| Compound | Symmetry | System | Theory | Remark | Result |
|---|---|---|---|---|---|
| Ga2O3 in the amorphous phase | - | O atom (bonded to 3 Ga at 1.82 to 1.98 Å), no defects, quench #8 | HSE06 on r2SCAN geometries | such values missed their lab check; a learned potential made the glass | ¹⁷O C_Q 5.92 MHz |
| IrAl | Pm-3m | Cr on Al's site | RPBE on r2SCAN geometries | not checked against measurements | dissolution energy of Cr with elemental bulk Cr and Al as reference states 1.61 eV |
| SiGe (F-43m) with 6.25% of the Si atoms replaced by S (1.5×10²¹ cm⁻³) | - | non-SOC calculation, atomically ordered alloy, regular array of charge-neutral dopants, local symmetry -43m, undoped lattice constants from r2SCAN | LAK on r2SCAN geometries | not checked against measurements; another form is close in energy, and other methods may prefer it; its carriers are neither clearly free nor bound | energy shift of the top of the valence band on doping, with the cores of the host atoms lined up -0.195 eV; Bloch character retained by the valence band edge 91 %; S character of the VBM 3.2 % |
| bixbyite indium sesquioxide | - | Tc dopant on an In site, charge +1, spin 3/2, on the In site with 6 O at a mean 2.18 Å, about S6 symmetry, nucleus: O with 1 Tc at 2.04 Å and 3 In at 2.19 to 2.27 Å, 2.04 Å from the atom with the most spin, mean of 6 alike | DD-PBE0 on HSE06 geometries | - | ¹⁷O hyperfine coupling (A_xx + A_yy + A_zz)/3 -0.17 MHz; ¹⁷O anisotropic hfi parameter (A∥ − a)/2 2.03 MHz; ¹⁷O quadrupole coupling constant -2.30 MHz; integrated spin magnetization in the atom's Voronoi volume 0.063 electrons |